With ωB97M-V//r2SCAN+rVV10, we obtain for the ligand transfer F* + Hhfac → hfac* + HF, which hands hfac to a top Zr atom (originally bonded to 6 F) on β-phase ZrF4(-111) (simulation cell with a 1.80 nm² cross-section parallel to the surface) (remark: not checked against measurements) an adsorption energy of the unreacted molecule (negative = exothermic) of -1.06 eV, a net reaction energy including product desorption, relative to the separated reactants of -0.18 eV, an energy of reaction from the isolated reactants to the adsorbed products, without desorption of -0.31 eV and a desorption energy of the volatile product of 0.12 eV.

Calculations on the reaction CH3C* → CH3* + C* on Al/Cu-terminated η2-CuAl(001) (axes b < c < a) with rev-vdW-DF2 (remark: not checked against measurements) yield a reaction energy for separately adsorbed reactants and products of 0.24 eV.

Calculations on the reaction NiCl2* + Al* → AlCl* + NiCl* on Al/Ni-terminated NiAl(110) precovered with 12.8 Al per nm² (0.94 nm² of surface per periodic cell) with harmonic transition-state theory on RPBE//rev-vdW-DF2 (remark: it may split as it lands; the surface itself rearranges; the barrier may be too low, as DFT didn't follow the whole path; a lower minimum lies just before the saddle; DFT didn't follow the whole path; may be too fast, as any rise to the separated fragments isn't counted) yield a common logarithm of the rate constant of the forward reaction in s⁻¹ per site, at 200 °C and unit coverages of 13.0, a common logarithm of the rate constant of the forward reaction in s⁻¹ per site, at 300 °C and unit coverages of 13.1 and a common logarithm of the rate constant of the forward reaction in s⁻¹ per site, at 400 °C and unit coverages of 13.0.

With PBEsol on HSE06 geometries, we obtain for a nearest-neighbor Al_Zr–Y_Zr pair in m-ZrO2 (charge -1, spin 1/2, about C1 symmetry, nucleus: Zr with 7 O at 2.03 to 2.35 Å, 2.17 Å from the atom with the most spin) (remark: this charge is never the stable one; the isotropic part lacks core polarization) an anisotropic component (A∥ − A_iso)/2 of the ⁹¹Zr hyperfine tensor of -0.94 MHz.

With r2SCAN+rVV10, we obtain for the reaction P=O + HCl → P(Cl)-OH of one molecule with one P=O bond in phosphosilicate glass with one P to eight Si (modelled as Si32P4O74) (at one 1.45 Å bond picked for a low transition state, with the attacked P bonded to 4 O, and the double bond's O to 1 P, with the molecule beside it, before it reacts) (remark: the glass is a bond-switching model) a Bader atomic charge Q of the attacked phosphorus centre of 3.80 e, a net charge of the double-bond O atom (Bader partitioning) of -1.47 e, a Bader charge of the molecule-derived Cl of -0.42 e and a QTAIM charge of the transferred H atom of 0.41 e.

Calculations on an ordered monolayer of the sulfonic acid C6H6O3S (R-SO3H → RSO3* + ½ H2, R = phenyl) on bare (100) surface of TiN (surface density 4.48 molecules per nm², 2 in each cell) with optB88-vdW on rev-vdW-DF2 geometries (remark: this kind of calculation missed its lab check; such changes were mostly too negative; noisy by about 0.05 eV) yield a WF shift vs. uncoated substrate of 0.38 eV.

With G0W0@ωB97X-D3(BJ)//ωB97X-D3(BJ), we obtain for gaseous Mn(iPr-amd)2 (name: bis(N,N'-diisopropylacetamidinato)manganese) (remark: not checked against measurements) an ionisation energy of occupied level 1, counted from the highest, degenerate levels grouped of 7.1 eV, an ionisation energy of occupied level 2, counted from the highest, degenerate levels grouped of 7.2 eV, an ionisation energy of occupied level 3, counted from the highest, degenerate levels grouped of 7.4 eV, an ionisation energy of occupied level 4, counted from the highest, degenerate levels grouped of 7.9 eV, an ionisation energy of occupied level 5, counted from the highest, degenerate levels grouped of 8.8 eV and an ionisation energy of occupied level 6, counted from the highest, degenerate levels grouped of 9.2 eV.

Calculations on the 180° domain wall parallel to (21-30) in CuBr (wurtzite, P6_3mc) (stepped IDB* (a kink each 2½ cells), propagating through movement of those kinks, under -3% c-plane biaxial strain) with r2SCAN+rVV10 (remark: not checked against measurements) yield a polarisation change across the domain wall of 69.3 μC cm⁻².

With r2SCAN+rVV10 on rescaled rev-vdW-DF2 geometries, we obtain for interstitial F in the subsurface of Co/Si-terminated CoSi(100) (1.3 F atoms/nm², lowest-energy site within 2.15 Å below the surface) (remark: the same calculation in rev-vdW-DF2 missed its lab check on pure metals; the slab may have a lower magnetic state) a ΔE relative to on-surface F of 5.35 eV.

With HSE06 ΔSCF on r2SCAN+rVV10 geometries, we obtain for a surface Si atom (bonded to Si and 2 Ge, and to O of the adsorbate; 4.6 Å below the adsorbate-free surface's top heavy atom) beside reacted O3 (split into 2 × O (on Si) and O (on Ge and Si)) on Si0.5Ge0.5(100)(2×1) surface with one chlorine atom bonded to each end of every dimer (coverage 0.82 × 10¹⁴ cm⁻²) (remark: one random arrangement of the alloy; other products may be lower) a Si 2p3/2 core ionization energy (relative to the vacuum level of the surface with no adsorbate, calibrated using one experimental peak) of 106.30 eV and a ΔBE(Si 2p3/2) vs. the substrate peak of 0.87 eV.

Calculations on one impact of a neutral 25 eV Kr atom on clean W(110) (0° off-normal, 0 K slab, initial line of flight 0.87 Å from W in the top layer and 0.84 Å from W at z = 2.1 Å, depth z positive into the slab from the outermost host atom) with r2SCAN molecular dynamics (remark: one trajectory, not a mean) yield a distance from the projectile to the nearest atom at 53.3 fs of 2.09 Å, a distance from the projectile to the nearest atom at 70.4 fs of 2.20 Å, a distance from the projectile to the nearest atom at 101.2 fs of 2.94 Å, a distance from the projectile to the nearest atom at 115.5 fs of 3.46 Å, a distance from the projectile to the nearest atom at 129.7 fs of 4.00 Å and a distance from the projectile to the nearest atom at 158.1 fs of 4.81 Å.

With harmonic transition-state theory on r2SCAN+rVV10//rev-vdW-DF2, we obtain for dissociation of adsorbed CH2NH2 into CHNH2* and H* on Al-terminated Ni2Al3(10-11) (remark: the same calculation in rev-vdW-DF2 missed its lab check on barriers) a decadic logarithm of the forward rate coefficient in s⁻¹ at 200 °C of -3.1, a decadic logarithm of the forward rate coefficient in s⁻¹ at 300 °C of -0.1, a decadic logarithm of the forward rate coefficient in s⁻¹ at 400 °C of 2.0 and a log10 of the reverse rate constant in s⁻¹ at 300 °C, per site at unit coverages of 2.9.